DFT results

## Fe$_4$B$_3$ (C2/c, no. 15), (001)-oriented surface, 11.1-Å-thick slab
r2SCAN results
net magnetization: 1.16 Bohr magnetons per atom

## HfRhNiSn (F-43m, no. 216)
SevenNet-0 (machine-learned potential) results
stiffness matrix element C11: 128.6 GPa
stiffness matrix element C12: 153.0 GPa
stiffness matrix element C44: -17.54 GPa

## GaAl$_4$BP$_6$ (Cm, no. 8)
PBEsol+D3(BJ) results
remark: doubtful: it includes the strain energy of another functional's geometry
formation enthalpy: -0.35 eV per atom

## Ca$_6$MgGa (C2/m, no. 12), Li incorporated on the Ga sublattice (Li$_\text{Ga}$), 1-in-4 replacement
HSE06 results
DOS near E$_F$ (about ±0.4 eV): 0.703 states/eV per atom

## Ge9C (Cm)
PBEsol results
formation enthalpy: 0.21 eV per atom

## CoAg$_2$Cu$_3$ (P-3m1, no. 164), (10-10)-oriented surface, 4.6-Å-thick slab
r2SCAN results
net magnetization: 0.32 Bohr magnetons per atom

## Sr$_4$CdInAg$_8$Ga$_6$ (I-42m, no. 121)
PET-OMat-S (machine-learned potential) results
modulus of rigidity (Hill average): 12.52 GPa
Young's modulus E in the Hill approximation: 34.58 GPa
maximum zone-centre vibrational frequency of the computational cell: 175.0 cm-1
enthalpy of mixing ΔH$_{mix}$ from the P-4m2 end members Sr$_2$InAg$_4$Ga$_3$ and Sr$_2$CdAg$_4$Ga$_3$: 0.098 meV atom⁻¹
isotropic Poisson ratio (VRH): 0.381
aggregate compressional wave velocity V$_P$: 3.138 km/s

## SrZnGa (P6$_3$/mmc, no. 194)
r2SCAN results
theoretical energy band gap: 0.00 eV